crystal & case & method & remark & result \\
\hline
amorphous InGaZnO_x (In/Ga/Zn molar ratio 1/1/4) & O atom (bonded to 1 In, 1 Ga and 1 Zn; 3.47 Å from the defect) at an O vacancy holding one H (charge -1; as H on metal; the missing O was bonded to 1 Ga and 2 Zn; nearest metals Zn at 1.4 Å, Ga at 1.8 Å, Zn at 2.0 Å, Zn at 3.4 Å and In at 3.6 Å) & r²SCAN & not checked against measurements; a learned potential made the glass; it may ionize in a larger cell; metals trap two of the electrons, and in HSE06 such forms are almost never as stable as charge +1; without the cell's charged background, about 0.2 eV higher per unit of positive charge; with the core hole its sign may differ & initial-state ΔBE(O 1s) vs. the O mean in the defect-free film -0.65 eV; initial-state O 1s core-level shift (CLS) from the same atom's binding energy in the pristine structure -0.27 eV \\
tetragonal rutile tin dioxide & Bi atom occupying a Sn lattice site, spin state with total moment 0 μB for defect charge +1 and 1 μB for defect charge 0 & DD-r²SCAN & such barriers missed their lab check, and real ones can be far lower & classical barrier to hole trapping by the defect in charge state 0, from configuration-coordinate curves 0.98 eV \\